Relaxed structures from a DFT study of Ge on As's site at the Ga core of the perfect 60° dislocation in GaAs (F-43m)

They can include metastable forms and reference structures, such as a clean host or a free molecule. Learned potentials proposed many of the starting structures, and made any amorphous part.

The defect in the dipole's cell (As287Ga288Ge), relaxed in r2SCAN:
576
Lattice="18.9511 -19.7375 -0.8986 22.6495 19.7375 0.508 0 0 16.0337" pbc="T T T"
As 24.828 -0.435 -0.228
As 23.019 -3.705 0.009
Ga 18.338 -2.878 -0.005
Ga 25.336 -2.879 0.012
Ga 23.187 -6.17 0.139
As 16.099 -3.751 0.083
As 20.642 -16.86 0.21
Ga 23.022 -16.024 0.206
As 23.189 -13.558 0.236
As 25.609 -10.274 0.23
Ga 20.931 -9.45 0.221
As 20.877 -6.989 0.161
As 27.978 -6.918 0.204
Ga 16.27 -6.192 0.222
Ge 30.349 -3.416 0.195
Ga 16.12 -16.037 0.268
As 16.277 -13.582 0.328
Ga 25.554 -12.761 0.251
Ga 18.58 -12.74 0.266
As 18.626 -10.284 0.267
Ga 27.953 -9.424 0.269
Ga 30.316 -5.921 0.267
Ga 14.071 -9.481 0.386
As 14.013 -7.058 0.389
Ga 11.645 -3.015 0.413
As 11.138 -0.641 0.383
As 11.786 -10.289 0.513
Ga 32.79 -2.748 0.489
Ga 9.476 -6.367 0.621
As 7.163 -7.048 0.726
As 9.471 -3.985 0.747
As 40.423 -0.436 0.664
As 33.523 -0.333 0.738
Ga 35.905 0.442 0.694
As 36.462 2.866 0.839
Ga 5.17 -2.853 0.877
Ga 1.191 0.441 1.048
Ga 32.138 3.966 1.009
Ga 34.444 7.042 0.962
As 5.707 -0.437 1.073
Ga 8.131 0.336 1.067
As 8.821 2.747 1.138
As 29.903 3.105 1.148
As 32.131 6.356 1.064
Ga 27.563 7.075 1.243
Ga 29.815 10.281 1.165
Ga 11.358 3.458 1.266
As 11.316 6.006 1.25
Ga 13.653 6.93 1.327
As 13.657 9.446 1.276
As 27.523 9.496 1.259
Ga 16 10.278 1.349
Ga 25.331 13.59 1.341
Ga 25.447 3.744 1.416
As 18.405 6.153 1.409
As 25.312 6.19 1.356
Ga 20.711 6.983 1.405
As 20.669 9.445 1.377
Ga 22.972 10.283 1.352
As 23.028 12.74 1.381
As 16.061 12.764 1.354
Ga 18.418 13.559 1.396
As 25.504 16.043 1.421
As 14.446 -0.539 1.546
As 16.253 2.835 1.464
As 23.211 2.859 1.507
Ga 18.557 3.687 1.493
As 18.618 16.024 1.458
Ga 20.988 16.863 1.465
Ga 16.677 0.388 1.668
Ga 23.627 0.417 1.732
As 21.366 -0.44 1.751
As 28.254 -0.352 1.787
As 19.52 -3.714 2.021
Ga 21.8 -2.882 1.983
As 26.604 -3.647 2.071
Ga 14.932 -2.924 2.068
Ga 28.967 -2.777 2.086
Ga 30.264 0.888 2.069
Ga 19.533 -16.023 2.222
Ga 22.04 -12.732 2.24
As 22.095 -10.266 2.228
Ga 24.427 -9.448 2.222
As 17.423 -7.012 2.226
As 24.395 -6.973 2.16
Ga 19.703 -6.17 2.157
Ga 26.727 -6.128 2.173
As 17.198 -16.885 2.26
As 19.71 -13.564 2.263
Ga 15.181 -12.731 2.346
As 29.122 -10.313 2.291
Ga 17.486 -9.459 2.276
As 31.477 -6.892 2.298
As 15.201 -10.295 2.376
Ga 12.872 -6.264 2.41
As 12.749 -3.851 2.397
Ga 10.64 -9.521 2.54
Ga 33.847 -6.112 2.454
As 34.013 -3.626 2.487
As 10.615 -7.122 2.599
Ga 36.435 -2.869 2.569
As 36.969 -0.434 2.687
Ga 39.344 0.416 2.678
Ga 6.074 -6.205 2.754
Ga 8.461 -3.09 2.792
Ga 32.576 0.718 2.768
As 6.16 -3.774 2.857
Ga 35.459 3.785 2.861
As 35.54 6.209 2.946
As 2.268 -0.413 3.046
As 33.169 3.079 2.982
As 9.047 -0.723 3.094
Ga 4.646 0.44 3.075
As 5.203 2.866 3.107
Ga 7.652 3.626 3.137
Ga 30.996 7.114 3.09
As 30.965 9.517 3.148
Ga 28.762 3.9 3.168
As 7.761 6.116 3.161
As 28.718 6.309 3.23
Ga 10.141 6.9 3.233
As 12.668 2.708 3.309
As 24.112 9.458 3.349
Ga 12.493 10.33 3.262
Ga 26.394 10.306 3.279
As 26.426 12.743 3.329
Ga 13.147 0.24 3.429
As 26.593 2.922 3.431
Ga 14.989 3.639 3.424
As 14.879 6.123 3.355
As 21.882 6.16 3.414
Ga 17.206 6.969 3.399
Ga 24.161 7.008 3.364
As 17.179 9.445 3.361
Ga 19.507 10.266 3.381
As 19.571 12.732 3.397
Ga 21.898 13.566 3.394
Ga 24.43 16.891 3.44
As 19.767 2.857 3.523
Ga 22.043 3.702 3.496
As 22.097 16.025 3.46
As 17.899 -0.444 3.72
Ga 20.163 0.41 3.714
Ga 27.039 0.506 3.73
As 24.82 -0.433 3.784
As 23.011 -3.706 4.023
Ga 18.338 -2.878 4.003
Ga 25.321 -2.875 4.019
Ga 23.186 -6.171 4.146
As 16.098 -3.751 4.091
As 20.644 -16.859 4.219
Ga 23.023 -16.023 4.214
As 23.191 -13.556 4.244
As 25.611 -10.27 4.237
Ga 20.93 -9.451 4.23
As 20.877 -6.99 4.17
As 27.966 -6.914 4.209
Ga 16.27 -6.193 4.23
As 30.338 -3.434 4.205
Ga 16.118 -16.039 4.276
As 16.276 -13.583 4.337
Ga 25.556 -12.76 4.259
Ga 18.579 -12.741 4.274
As 18.625 -10.284 4.275
Ga 27.96 -9.431 4.275
Ga 30.315 -5.985 4.274
Ga 14.07 -9.481 4.394
As 14.013 -7.058 4.398
Ga 11.645 -3.015 4.421
As 11.138 -0.641 4.391
As 11.786 -10.29 4.522
Ga 32.869 -2.758 4.494
Ga 9.476 -6.367 4.63
As 7.163 -7.049 4.735
As 40.425 -0.436 4.673
As 33.497 -0.326 4.741
Ga 35.903 0.437 4.699
As 9.471 -3.985 4.755
As 36.457 2.863 4.847
Ga 5.17 -2.853 4.886
Ga 32.138 3.965 5.015
Ga 34.444 7.041 4.97
As 5.707 -0.437 5.082
Ga 8.131 0.336 5.076
Ga 1.194 0.442 5.056
As 8.821 2.747 5.146
As 32.131 6.355 5.072
As 29.902 3.108 5.157
Ga 29.815 10.281 5.174
Ga 11.358 3.457 5.274
As 11.316 6.005 5.258
Ga 13.654 6.926 5.337
Ga 27.563 7.075 5.251
As 13.66 9.442 5.285
As 27.523 9.496 5.268
Ga 25.331 13.59 5.349
Ga 25.446 3.747 5.429
As 18.405 6.152 5.417
As 25.312 6.192 5.366
Ga 20.711 6.983 5.413
As 20.669 9.445 5.385
Ga 16.002 10.275 5.357
Ga 22.972 10.283 5.36
As 23.028 12.74 5.389
As 16.065 12.762 5.36
Ga 18.422 13.558 5.405
As 25.504 16.043 5.429
As 16.253 2.835 5.472
As 23.21 2.86 5.517
Ga 18.556 3.687 5.502
As 18.623 16.023 5.465
Ga 20.992 16.863 5.474
As 14.445 -0.54 5.554
Ga 16.677 0.388 5.676
Ga 23.623 0.419 5.744
As 21.363 -0.439 5.761
As 28.271 -0.364 5.782
As 19.517 -3.715 6.031
Ga 21.796 -2.882 5.995
As 26.609 -3.655 6.071
Ga 14.932 -2.925 6.077
Ga 28.965 -2.781 6.133
Ga 30.265 0.897 6.076
Ga 19.533 -16.023 6.23
Ga 22.041 -12.732 6.249
As 22.096 -10.266 6.237
Ga 24.428 -9.45 6.231
As 17.422 -7.012 6.235
As 24.394 -6.974 6.168
Ga 19.702 -6.17 6.165
Ga 26.725 -6.135 6.19
As 17.197 -16.884 6.268
As 19.71 -13.563 6.272
As 29.121 -10.315 6.301
Ga 17.485 -9.459 6.284
As 31.48 -6.889 6.315
Ga 15.181 -12.731 6.354
As 15.201 -10.295 6.384
Ga 12.872 -6.264 6.419
As 12.748 -3.851 6.405
Ga 10.64 -9.521 6.548
Ga 33.857 -6.123 6.461
As 34.018 -3.638 6.512
As 10.614 -7.122 6.607
Ga 36.449 -2.867 6.576
As 36.966 -0.433 6.694
Ga 39.345 0.418 6.685
Ga 6.075 -6.205 6.763
Ga 8.462 -3.09 6.8
Ga 32.57 0.722 6.789
As 6.16 -3.774 6.865
Ga 35.46 3.785 6.87
As 33.169 3.081 6.99
As 35.539 6.209 6.954
As 9.047 -0.723 7.103
As 2.269 -0.413 7.055
Ga 4.646 0.44 7.084
As 5.203 2.866 7.115
Ga 7.652 3.625 7.145
Ga 30.997 7.114 7.099
Ga 28.762 3.901 7.179
As 7.761 6.116 7.169
As 28.717 6.31 7.238
Ga 10.141 6.896 7.241
As 30.965 9.516 7.156
As 12.668 2.708 7.317
Ga 12.493 10.321 7.267
Ga 26.394 10.306 7.288
As 26.427 12.743 7.337
Ga 13.147 0.24 7.437
As 26.598 2.911 7.436
Ga 14.99 3.638 7.433
As 14.88 6.121 7.364
As 21.882 6.16 7.423
Ga 17.207 6.967 7.407
Ga 24.161 7.01 7.373
As 17.181 9.444 7.37
As 24.112 9.459 7.357
Ga 19.509 10.264 7.389
As 19.573 12.73 7.406
Ga 21.9 13.566 7.403
Ga 24.432 16.891 7.448
As 19.766 2.857 7.532
Ga 22.042 3.702 7.505
As 22.099 16.025 7.469
As 17.898 -0.444 7.729
Ga 20.161 0.41 7.724
Ga 27.051 0.491 7.739
As 24.826 -0.434 7.79
As 23.018 -3.706 8.028
Ga 18.336 -2.878 8.012
Ga 25.331 -2.874 8.033
As 16.097 -3.752 8.1
As 20.643 -16.859 8.227
Ga 23.023 -16.023 8.223
As 25.61 -10.271 8.247
Ga 20.931 -9.451 8.238
As 20.877 -6.99 8.178
As 27.963 -6.918 8.223
Ga 16.27 -6.193 8.238
Ga 23.187 -6.171 8.157
As 30.34 -3.438 8.211
Ga 16.119 -16.038 8.285
As 16.276 -13.583 8.345
As 23.19 -13.556 8.253
Ga 25.556 -12.761 8.268
Ga 18.58 -12.741 8.283
As 18.626 -10.284 8.284
Ga 27.959 -9.435 8.287
Ga 30.309 -5.993 8.291
Ga 14.07 -9.481 8.403
As 14.012 -7.058 8.406
Ga 11.645 -3.015 8.429
As 11.137 -0.642 8.399
As 11.786 -10.29 8.53
Ga 32.877 -2.749 8.511
Ga 9.475 -6.367 8.638
As 7.162 -7.049 8.743
As 40.423 -0.435 8.682
Ga 35.907 0.438 8.711
As 9.471 -3.985 8.763
As 33.499 -0.323 8.754
Ga 5.171 -2.853 8.894
As 36.458 2.864 8.856
Ga 32.138 3.965 9.026
Ga 34.444 7.041 8.979
As 5.707 -0.437 9.09
Ga 8.132 0.335 9.084
Ga 1.193 0.442 9.065
As 32.131 6.355 9.08
As 8.821 2.747 9.155
As 29.902 3.108 9.166
Ga 29.815 10.281 9.182
Ga 11.358 3.456 9.283
As 11.316 6.005 9.267
Ga 13.654 6.925 9.344
Ga 27.563 7.074 9.26
As 13.66 9.444 9.293
As 27.523 9.495 9.276
Ga 25.449 3.741 9.434
As 18.406 6.152 9.426
As 25.313 6.188 9.372
Ga 20.712 6.982 9.422
As 20.67 9.444 9.394
Ga 16.004 10.271 9.366
Ga 22.973 10.283 9.369
As 23.029 12.74 9.397
As 16.067 12.758 9.371
Ga 18.425 13.556 9.413
Ga 25.332 13.59 9.357
As 25.506 16.043 9.437
As 16.254 2.834 9.48
As 23.212 2.858 9.524
Ga 18.556 3.686 9.511
As 18.623 16.022 9.475
Ga 20.994 16.863 9.482
As 14.445 -0.54 9.563
Ga 16.677 0.387 9.685
As 21.365 -0.439 9.767
As 28.272 -0.364 9.796
Ga 23.626 0.417 9.754
As 19.519 -3.714 10.038
Ga 21.799 -2.882 10.002
As 26.611 -3.655 10.083
Ga 14.931 -2.925 10.086
Ga 28.967 -2.781 10.149
Ga 30.266 0.898 10.087
Ga 19.533 -16.023 10.239
As 22.096 -10.266 10.245
Ga 24.428 -9.449 10.241
As 17.422 -7.012 10.243
As 24.394 -6.974 10.178
Ga 19.703 -6.17 10.174
Ga 26.725 -6.135 10.207
As 17.197 -16.885 10.277
As 19.71 -13.564 10.28
Ga 22.041 -12.732 10.257
As 29.121 -10.315 10.312
Ga 17.486 -9.459 10.293
As 31.479 -6.888 10.328
Ga 15.181 -12.731 10.363
As 15.201 -10.295 10.392
Ga 12.872 -6.264 10.427
As 12.748 -3.851 10.414
Ga 33.857 -6.124 10.471
As 34.017 -3.639 10.525
Ga 10.64 -9.521 10.557
As 10.614 -7.122 10.616
Ga 36.449 -2.868 10.586
As 36.965 -0.433 10.706
Ga 39.344 0.418 10.695
Ga 6.075 -6.206 10.771
Ga 8.462 -3.09 10.809
Ga 32.569 0.723 10.805
As 6.16 -3.774 10.874
Ga 35.46 3.785 10.88
As 33.17 3.081 10.999
As 35.54 6.209 10.963
As 9.047 -0.723 11.111
As 2.269 -0.413 11.063
Ga 4.646 0.44 11.092
As 5.203 2.866 11.124
Ga 30.996 7.114 11.108
Ga 7.652 3.625 11.154
Ga 28.764 3.901 11.19
As 7.761 6.116 11.178
As 28.718 6.31 11.247
As 30.965 9.516 11.164
As 12.668 2.708 11.326
Ga 10.141 6.896 11.251
Ga 12.492 10.321 11.276
Ga 26.394 10.306 11.296
As 26.427 12.743 11.346
Ga 13.147 0.239 11.446
As 26.597 2.914 11.443
Ga 14.99 3.637 11.441
As 14.88 6.12 11.371
As 21.883 6.159 11.431
Ga 17.207 6.966 11.416
Ga 24.162 7.007 11.38
As 17.181 9.443 11.379
As 24.113 9.457 11.366
Ga 19.509 10.264 11.397
As 19.574 12.729 11.415
Ga 21.901 13.566 11.41
As 19.767 2.857 11.54
Ga 22.043 3.701 11.513
As 22.101 16.024 11.476
Ga 24.433 16.891 11.456
As 17.899 -0.444 11.737
Ga 20.163 0.409 11.732
As 24.826 -0.434 11.797
Ga 27.05 0.498 11.755
As 23.017 -3.706 12.034
Ga 18.338 -2.878 12.02
Ga 25.33 -2.876 12.05
As 16.098 -3.751 12.108
As 20.643 -16.859 12.236
Ga 23.023 -16.023 12.231
Ga 20.931 -9.451 12.247
As 20.877 -6.99 12.186
As 27.964 -6.915 12.236
Ga 16.27 -6.193 12.247
Ga 23.186 -6.17 12.167
As 30.328 -3.431 12.219
Ga 16.118 -16.039 12.294
As 23.19 -13.556 12.261
Ga 25.556 -12.76 12.277
Ga 18.579 -12.741 12.291
As 18.625 -10.284 12.292
As 25.611 -10.271 12.256
Ga 27.959 -9.431 12.298
Ga 30.312 -5.985 12.307
As 16.276 -13.583 12.354
Ga 14.07 -9.481 12.411
As 14.013 -7.058 12.414
Ga 11.645 -3.015 12.438
As 11.138 -0.642 12.408
As 11.786 -10.289 12.538
Ga 32.868 -2.759 12.529
Ga 9.475 -6.367 12.647
As 40.425 -0.436 12.689
Ga 35.901 0.437 12.724
As 7.162 -7.049 12.752
As 9.471 -3.985 12.772
As 33.493 -0.326 12.768
Ga 5.17 -2.854 12.903
As 36.457 2.863 12.865
Ga 32.138 3.966 13.035
Ga 34.444 7.042 12.988
As 5.707 -0.437 13.099
Ga 8.131 0.335 13.093
Ga 1.194 0.442 13.072
As 32.131 6.356 13.089
As 8.821 2.746 13.163
As 29.904 3.105 13.175
Ga 29.815 10.281 13.191
Ga 11.358 3.456 13.291
As 11.316 6.005 13.276
Ga 27.563 7.075 13.268
As 13.661 9.44 13.299
As 27.523 9.496 13.285
Ga 25.449 3.742 13.443
As 18.406 6.152 13.434
As 25.313 6.189 13.381
Ga 13.654 6.924 13.351
Ga 20.712 6.982 13.43
As 20.669 9.444 13.402
Ga 16.002 10.273 13.373
Ga 22.973 10.282 13.377
As 23.028 12.74 13.406
As 16.066 12.76 13.381
Ga 18.423 13.557 13.42
Ga 25.331 13.59 13.366
As 25.505 16.043 13.447
As 16.254 2.835 13.489
As 23.212 2.858 13.533
Ga 18.557 3.686 13.519
As 18.627 16.021 13.482
Ga 20.995 16.863 13.489
As 14.446 -0.54 13.571
Ga 16.677 0.388 13.694
As 21.366 -0.44 13.776
As 28.267 -0.364 13.794
Ga 23.628 0.416 13.761
As 19.519 -3.714 14.046
Ga 21.8 -2.883 14.01
As 26.622 -3.644 14.082
Ga 14.932 -2.924 14.094
Ga 30.262 0.892 14.102
Ga 19.533 -16.023 14.247
As 24.396 -6.972 14.185
Ga 19.703 -6.17 14.182
Ga 26.727 -6.125 14.221
Ga 28.994 -2.77 14.209
As 17.198 -16.885 14.285
As 19.71 -13.564 14.288
Ga 22.04 -12.731 14.266
As 22.096 -10.266 14.254
As 29.121 -10.315 14.321
Ga 17.486 -9.459 14.301
Ga 24.428 -9.447 14.25
As 17.422 -7.012 14.252
As 31.477 -6.897 14.341
Ga 15.181 -12.731 14.371
As 15.201 -10.295 14.401
Ga 12.872 -6.264 14.436
As 12.748 -3.851 14.422
Ga 33.848 -6.113 14.476
As 34.019 -3.631 14.545
Ga 10.64 -9.521 14.565
As 10.615 -7.122 14.624
Ga 36.44 -2.871 14.588
As 36.969 -0.435 14.713
Ga 39.343 0.416 14.701
Ga 6.074 -6.205 14.78
Ga 8.461 -3.09 14.818
Ga 32.569 0.72 14.825
As 6.16 -3.774 14.882
Ga 35.459 3.785 14.889
As 33.169 3.081 15.008
As 35.54 6.209 14.971
As 9.046 -0.723 15.119
As 2.268 -0.413 15.072
Ga 4.646 0.439 15.101
As 5.203 2.866 15.132
Ga 30.997 7.115 15.116
Ga 7.652 3.625 15.162
Ga 28.764 3.902 15.196
As 7.76 6.115 15.187
As 30.965 9.517 15.173
As 12.668 2.708 15.334
As 28.718 6.31 15.255
Ga 10.14 6.899 15.259
Ga 12.493 10.326 15.279
Ga 26.394 10.306 15.305
Ga 14.99 3.639 15.449
As 14.879 6.123 15.381
As 21.882 6.159 15.44
Ga 17.206 6.969 15.424
Ga 24.161 7.008 15.389
As 17.179 9.445 15.388
As 24.112 9.458 15.374
Ga 19.507 10.266 15.406
As 19.571 12.731 15.424
As 26.426 12.743 15.354
Ga 21.898 13.566 15.419
Ga 13.147 0.24 15.454
As 19.767 2.857 15.548
As 26.597 2.915 15.453
Ga 22.043 3.702 15.521
As 22.097 16.025 15.486
Ga 24.43 16.891 15.465
As 17.9 -0.444 15.745
Ga 20.163 0.41 15.739
Ga 27.053 0.497 15.755
